Computed values

1. 4H-SiC [P63mc], Si on C's site next to interstitial H, on the hexagonal site of C, net spin 0 μB at charge +1 and 1 μB at charge 0, in a metastable form at charge +1: HISS (remark: one charge is never the lowest (negative U); such values missed their lab check) Franck–Condon energy EFC in final charge state +1, from the ground-state geometry of initial charge state 0 1.05 eV